Simulation summary

r²SCAN gives the (20-1) surface of Sc4Pt2In5 [P2/m] a surface energy of 1.19 J/m².

r²SCAN+D4 gives the SmBiTe₃ (112̄0) surface [R3m, no. 160] a surface energy of 0.61 J/m².

r²SCAN gives the K₃Pt₄Pb₄ (310) surface [I4̄3m, no. 217] a surface energy of 0.54 J/m².

r²SCAN gives the La₄Cu (121) surface [I4/m, no. 87] a surface energy of 0.78 J/m².

GGA-PBEsol predicts that the ZrNbSi (114) surface [I4/mmm, no. 139] has a surface energy of 2.36 J/m².

r²SCAN predicts that the NbCoB₂ (112) surface [Pnma, no. 62] has a surface energy of 3.10 J/m².

r²SCAN gives the Co₅Ga₆ (112) surface [Immm, no. 71] a surface energy of 1.63 J/m².

r²SCAN gives the CaScAlSiO₆ (110) surface [P2₁/c, no. 14] a surface energy of 1.32 J/m².